According to r2SCAN meta-GGA, a neutral N-site vacancy (V_N) in Al₄NP₂As [Pmm2, #25] (32 atoms/cell) has a mean outward shift of the defect site's first shell of neighbours of 0.135 Å and a largest shift of a host atom of 0.230 Å.
According to r2SCAN meta-GGA, a neutral Sb-site vacancy (V_Sb) (site 1 of 4) in Al₃PSb₂ [Pm, #6] (48 atoms/cell) has a mean outward shift of the defect site's first shell of neighbours of -0.408 Å and a largest shift of a host atom of 0.593 Å.
At the r2SCAN meta-GGA level, a neutral In-site vacancy (V_In) (site 2 of 4) in In₄Al₃P₆As [R3m, #160] (42 atoms/cell) shows a mean outward shift of the defect site's first shell of neighbours of -0.268 Å and a largest shift of a host atom of 0.277 Å.
At the r2SCAN meta-GGA level, a neutral Lu-on-Y antisite defect (Lu_Y) (site 2 of 3) in La₂Y₃LuO₉ [P3m1, #156] (45 atoms/cell) shows a mean outward shift of the defect site's first shell of neighbours of -0.022 Å and a largest shift of a host atom of 0.032 Å.
According to r2SCAN meta-GGA, a neutral Ti-on-Ir antisite defect (Ti_Ir) in TiIr₂In [I4/mmm, #139] (32 atoms/cell) has a mean outward shift of the defect site's first shell of neighbours of 0.027 Å and a largest shift of a host atom of 0.103 Å.
At the r2SCAN meta-GGA level, a neutral V-on-Ti antisite in TiV3 [Fm-3m] (32-atom cell) shows a mean outward shift of the defect site's first shell of neighbours of -0.090 Å and a largest shift of a host atom of 0.090 Å.
At the r2SCAN meta-GGA level, a neutral Ag-site vacancy (V_Ag) (site 2 of 3) in Pd₃Ag₂Al [C2/m, #12] (36 atoms/cell) shows a mean outward shift of the defect site's first shell of neighbours of -0.106 Å and a largest shift of a host atom of 0.219 Å.
According to r2SCAN meta-GGA, a neutral Ti-site vacancy (V_Ti) (site 1 of 4) in Ti₈Al₃ [C2/m, #12] (33 atoms/cell) has a mean outward shift of the defect site's first shell of neighbours of -0.002 Å and a largest shift of a host atom of 0.073 Å.
According to r2SCAN meta-GGA, a neutral Si vacancy in Zr2WSi2 [P4/mbm] (30-atom cell) has a mean outward shift of the defect site's first shell of neighbours of -0.029 Å and a largest shift of a host atom of 0.086 Å.
At the r2SCAN meta-GGA level, a neutral Sn vacancy (site 3 of 3) in LaTa6Sn6 [P6/mmm] (26-atom cell) shows a mean outward shift of the defect site's first shell of neighbours of 0.029 Å and a largest shift of a host atom of 0.270 Å.
According to r2SCAN meta-GGA, a neutral Ti-site vacancy (V_Ti) (site 1 of 2) in Cr₂Ti₂NbN₅ [I4mm, #107] (50 atoms/cell) (remark: not the ground state) has a mean outward shift of the defect site's first shell of neighbours of 0.098 Å and a largest shift of a host atom of 0.144 Å.
According to r2SCAN meta-GGA, a neutral Mo-on-Ti antisite in TiMoCN [P63mc] (32-atom cell) has a mean outward shift of the defect site's first shell of neighbours of -0.029 Å and a largest shift of a host atom of 0.084 Å.
According to r2SCAN meta-GGA, a neutral Ta-on-In antisite defect (Ta_In) in Mn₂InTaO₆ [R3, #146] (40 atoms/cell) has a mean outward shift of the defect site's first shell of neighbours of -0.094 Å and a largest shift of a host atom of 0.139 Å.
At the r2SCAN meta-GGA level, a neutral Se vacancy (site 2 of 4) in HgZn3Se4 [P3m1] (32-atom cell) shows a mean outward shift of the defect site's first shell of neighbours of -0.220 Å and a largest shift of a host atom of 2.026 Å.
At the r²SCAN+D3(BJ) level, a neutral Te-site vacancy (V_Te) (site 2 of 2) in Hf₃Se₄Te₂ [P3m1, #156] (36 atoms/cell) shows a mean outward shift of the defect site's first shell of neighbours of -0.019 Å and a largest shift of a host atom of 0.050 Å.
At the r2SCAN meta-GGA level, a neutral Cd-site vacancy (V_Cd) (site 4 of 5) in Cd₅ZnS₄Se₂ [Cm, #8] (24 atoms/cell) shows a mean outward shift of the defect site's first shell of neighbours of -0.103 Å and a largest shift of a host atom of 0.155 Å.
According to r2SCAN meta-GGA, a neutral Ta-site vacancy (V_Ta) in Ta₄NiAl [P4/mcc, #124] (24 atoms/cell) has a mean outward shift of the defect site's first shell of neighbours of -0.032 Å and a largest shift of a host atom of 0.429 Å.
At the r²SCAN+D3(BJ) level, a neutral Pt-site vacancy (V_Pt) (site 2 of 4) in ordered PtSe₁.₅Te₀.₅ [P3m1, #156] (36 atoms/cell) shows a mean outward shift of the defect site's first shell of neighbours of 0.030 Å and a largest shift of a host atom of 0.195 Å.
At the r²SCAN+D3(BJ) level, a neutral Bi vacancy (5-fold site) in BiAt [C2/m] (24-atom cell) shows a mean outward shift of the defect site's first shell of neighbours of -0.004 Å and a largest shift of a host atom of 0.489 Å.
At the r²SCAN+D3(BJ) level, a neutral I vacancy (next to 1 Mn and 2 Pb) in PbMn2I6 [C2/m] (36-atom cell) shows a mean outward shift of the defect site's first shell of neighbours of -0.139 Å and a largest shift of a host atom of 0.451 Å.
According to r2SCAN meta-GGA, a neutral C vacancy (next to 1 Nb, 1 Ta and 4 Ti) in Ti2TaNbC4 [I4/mmm] (32-atom cell) has a mean outward shift of the defect site's first shell of neighbours of 0.106 Å and a largest shift of a host atom of 0.122 Å.
At the r2SCAN meta-GGA level, a neutral Sr-site vacancy (V_Sr) in Sr₂Pd₄GeBi₃ [P4̄m2, #115] (30 atoms/cell) shows a mean outward shift of the defect site's first shell of neighbours of 0.011 Å and a largest shift of a host atom of 0.294 Å.
At the r2SCAN meta-GGA level, a neutral As-site vacancy (V_As) (4-fold site) in KMg₂Cd₂As₃ [R3̄m, #166] (32 atoms/cell) shows a mean outward shift of the defect site's first shell of neighbours of -0.151 Å and a largest shift of a host atom of 0.238 Å.
At the r2SCAN meta-GGA level, a neutral N-site vacancy (V_N) (site 6 of 6) in YSc₄InN₆ [P3m1, #156] (36 atoms/cell) shows a mean outward shift of the defect site's first shell of neighbours of 0.062 Å and a largest shift of a host atom of 0.138 Å.
At the r2SCAN meta-GGA level, a neutral Pt vacancy (next to 12 Pt) in Pt7Ge [Fm-3m] (32-atom cell) shows a mean outward shift of the defect site's first shell of neighbours of -0.064 Å and a largest shift of a host atom of 0.064 Å.
At the r2SCAN meta-GGA level, a neutral Cu-on-Rh antisite defect (Cu_Rh) in Rh₂Cu [P3̄m1, #164] (27 atoms/cell) shows a mean outward shift of the defect site's first shell of neighbours of -0.010 Å and a largest shift of a host atom of 0.028 Å.
At the r2SCAN meta-GGA level, a neutral H-site vacancy (V_H) in Cs₂PdH₂ [I4/mmm, #139] (25 atoms/cell) shows a mean outward shift of the defect site's first shell of neighbours of 0.032 Å and a largest shift of a host atom of 0.045 Å.
At the r2SCAN meta-GGA level, a neutral Pd-on-vanadium antisite defect (Pd_V) (next to 8 Pd and 4 V) in V₃Pd₅ [Cmmm, #65] (32 atoms/cell) (remark: doubtful: the cells may be in different spin or electronic states, so their differences needn't come from the stated change) shows a mean outward shift of the defect site's first shell of neighbours of 0.036 Å and a largest shift of a host atom of 0.136 Å.
According to r2SCAN meta-GGA, a neutral Cr-site vacancy (v_Cr) (14-fold site) in V₂Cr₃ [I4/mmm, #139] (25 atoms/cell) has a mean outward shift of the defect site's first shell of neighbours of -0.018 Å and a largest shift of a host atom of 0.062 Å.
According to r2SCAN meta-GGA, a neutral Te-site vacancy (V_Te) (site 3 of 7) in Cd₂Hg₃Zn₂Te₇ [Cm, #8] (42 atoms/cell) has a mean outward shift of the defect site's first shell of neighbours of 0.098 Å and a largest shift of a host atom of 1.903 Å.
According to r2SCAN meta-GGA, a neutral Cr-on-Ir antisite defect (Cr_Ir) (site 3 of 4) in Cr₂Ir₉Ni [P4/mmm, #123] (48 atoms/cell) (remark: doubtful) has a mean outward shift of the defect site's first shell of neighbours of -0.008 Å and a largest shift of a host atom of 0.043 Å.
At the DFT (PBEsol) level, a neutral Zr-site vacancy (V_Zr) (13-fold site) in Zr₃Co₂Au [P4/mmm, #123] (24 atoms/cell) shows a mean outward shift of the defect site's first shell of neighbours of -0.029 Å and a largest shift of a host atom of 0.412 Å.